DFT results

Formula; Symmetry; System; Functional; Remark; Result
UPt (112̄0) surface; R3̄m, #166; film 7.1 angstroms in thickness; PBEsol+SOC; -; "average DOS within approximately ±0.2 eV of the Fermi level 2.497 states/eV per atom; largest atomic spin magnetic moment 1.597 μB; largest absolute orbital contribution to an atom's magnetic moment 1.284 μB"
TiCoSn; P6₃/mmc, #194; -; r2SCAN+rVV10; -; average DOS within approximately ±0.2 eV of the Fermi level 0.774 states/eV per atom
V5Mo4Rh; P4/mmm; -; DFT-PBEsol; -; average DOS within approximately ±0.2 eV of the Fermi level 0.780 states/eV per atom
RuPt₃ (110) surface; P4/mmm, #123; film 9.7 angstroms in thickness; DFT-PBEsol; doubtful; average DOS within approximately ±0.2 eV of the Fermi level 1.292 states/eV per atom
HfSeTe; P2₁/m, #11; 2D form, 2-layer-thick film; MS-PBEl; -; average DOS within approximately ±0.2 eV of the Fermi level 0.104 states/eV per atom
Ti₆TaCo₅ (001) surface; Immm, #71; film 12.6 angstroms in thickness; DFT-r2SCAN; doubtful; "average DOS within approximately ±0.2 eV of the Fermi level 0.756 states/eV per atom; DOS spin polarization near EF 0.89 %; largest atomic spin magnetic moment 1.383 μB"
In3Sn; I4/mmm; (100) surface, 7.0 Å film; DFT-PBEsol; doubtful; average DOS within approximately ±0.2 eV of the Fermi level 0.622 states/eV per atom
Sc2InS; -; (11-20) film, about 9 Å thick (on the ordered crystal's own axes), with O for the outermost S; DFT-HSE06; -; average DOS within approximately ±0.2 eV of the Fermi level 0.478 states/eV per atom
TiAg2Al; -; (110) film, about 8 Å thick, with Nb for the outermost Ti; DFT-r2SCAN; -; average DOS within approximately ±0.2 eV of the Fermi level 0.794 states/eV per atom
Y4HfRh5; P4/mmm; -; DFT-HSE06; -; average DOS within approximately ±0.2 eV of the Fermi level 0.387 states/eV per atom
Co₃Ag₂Cu₂ (100) surface; I4mm, #107; film 4.0 angstroms in thickness; BLYP; -; "average DOS within approximately ±0.2 eV of the Fermi level 0.877 states/eV per atom; DOS spin polarization near EF -62.07 %; largest atomic spin magnetic moment 1.890 μB"
SrAu₃Sn₂ (110) surface; C2/m, #12; film 9.2 angstroms in thickness; HISS; -; average DOS within approximately ±0.2 eV of the Fermi level 0.266 states/eV per atom
RuCoCu (101̄0) surface; P3̄m1, #164; film 6.7 angstroms in thickness; DFT-HSE06; doubtful: the run may have ended in a false, metastable or unconverged electronic or spin state; "average DOS within approximately ±0.2 eV of the Fermi level 0.381 states/eV per atom; DOS spin polarization near EF -13.55 %"
Ta3W2Mo2; P-1; -; TM; -; average DOS within approximately ±0.2 eV of the Fermi level 0.611 states/eV per atom
BaCu₂Si; Pmmn, #59; -; vdW-DF3-opt2; -; average DOS within approximately ±0.2 eV of the Fermi level 0.391 states/eV per atom
CaAg2GeSi; I4mm; (100) surface, 8.5 Å film; DFT (LDA); doubtful; average DOS within approximately ±0.2 eV of the Fermi level 0.406 states/eV per atom